Calculated properties

- NiY2Ge2 (C2/m): WC (remark: doubtful: it includes the strain energy of another functional's geometry) energy of formation -0.90 eV per atom
- Sn6AuNi (R-3): TM (remark: doubtful: it includes the strain energy of another functional's geometry) energy of formation -0.13 eV per atom